Simulation summary

Task: estimate the r2SCAN meta-GGA result for HfCoRh$_2$ (P4/mmm).
Answer: resistivity times mean free path along worst axis 11.7 ×10⁻¹⁶ Ω m² and spin polarisation of current -23 %

Q: What does r2SCAN+rVV10 give for CaBi (C2/m)?
A: The resistivity times mean free path along worst axis is 121 ×10⁻¹⁶ Ω m².

Task: estimate the r2SCAN meta-GGA result for BaSr$_2$LaRh (P4/mmm).
Answer: resistivity times mean free path along worst axis 37.9 ×10⁻¹⁶ Ω m² and spin polarisation of current -41 %

Task: estimate the r2SCAN meta-GGA result for LaAuAl$_4$Si$_2$ (R-3m).
Answer: resistivity times mean free path along worst axis 78.2 ×10⁻¹⁶ Ω m²